Computed values

Mn₆Te₅S [R32, no. 155] by GGA-PBEsol (remark: not the ground state) → formation energy 0.0 eV/atom